{"compound": "Mn2PtO6", "space_group": "Pnnm", "system": "double counting: following, bands: pbesol, kelvin: 600, wavelength: 633", "method": "PBEsol+DMFT at 600 K with no U on the anions", "paramagnetic band gap in the DMFT optical calculation [eV]": 0.6, "R(633 nm) from DMFT [%]": 32, "α(633 nm) from DMFT [per μm]": 17.7, "DMFT absorption onset (α = 5 μm⁻¹) in the insulating state [eV]": 1.3, "fraction of incident solar energy absorbed by the 200 nm insulating layer in DMFT [%]": 75}